First-principles data

Within derived from the study of a defect (r2SCAN, against HSE06's band edges), and from the study of self-trapping (r2SCAN, with the carrier's self-interaction removed), tetragonal DyNbO<sub>4</sub> (dysprosium niobate) (space group I4<sub>1</sub>/a) is found to have a cost of replacing a hole by a proton of -1.41 eV.

Interstitial H in BaZn2O3 (space group Immm) was studied in derived from the study of a defect (r2SCAN, against HSE06's band edges), and from the study of self-trapping (r2SCAN, with the carrier's self-interaction removed), where its cost of replacing a hole by a proton equals -0.80 eV.

Interstitial H in Ba2Si3O8 (space group P21) was studied in derived from the study of a defect (r2SCAN, against HSE06's band edges), and from the study of self-trapping (r2SCAN, with the carrier's self-interaction removed), where its cost of replacing a hole by a proton equals -1.02 eV.

Within derived from the study of a defect (r2SCAN, against HSE06's band edges), and from the study of self-trapping (r2SCAN, with the carrier's self-interaction removed), γ-Y2Si2O7 (space group P21/c) is found to have a cost of replacing a hole by a proton of -1.28 eV.

scheelite erbium orthovanadate was studied in derived from the study of a defect (r2SCAN, against HSE06's band edges), and from the study of self-trapping (r2SCAN, with the carrier's self-interaction removed), where its cost of replacing a hole by a proton equals -1.44 eV.

Within derived from the study of a defect (r2SCAN, against HSE06's band edges), and from the study of self-trapping (r2SCAN, with the carrier's self-interaction removed), interstitial H in PbBiVO5 (space group C2/m) is found to have a cost of replacing a hole by a proton of -1.16 eV.

Within derived from the study of a defect (r2SCAN, against HSE06's band edges), and from the study of self-trapping (r2SCAN, with the carrier's self-interaction removed), monoclinic Zn<sub>2</sub>K<sub>2</sub>O<sub>3</sub> (space group P2<sub>1</sub>/c) is found to have a cost of replacing a hole by a proton of -0.97 eV.

Within derived from the study of a defect (r2SCAN, against HSE06's band edges), and from the study of self-trapping (r2SCAN, with the carrier's self-interaction removed), moganite-type AlPO4 (space group P2/c) is found to have a cost of replacing a hole by a proton of -1.25 eV.

H in an interstitial position (H<sub>i</sub>) in A-type dysprosium(III) oxide was studied in derived from the study of a defect (r2SCAN, against HSE06's band edges), and from the study of self-trapping (r2SCAN, with the carrier's self-interaction removed), where its cost of replacing a hole by a proton equals -0.97 eV.

H in an interstitial position (H<sub>i</sub>) in pyrochlore scandium pyrogermanate was studied in derived from the study of a defect (r2SCAN, against HSE06's band edges), and from the study of self-trapping (r2SCAN, with the carrier's self-interaction removed), where its cost of replacing a hole by a proton equals -0.85 eV.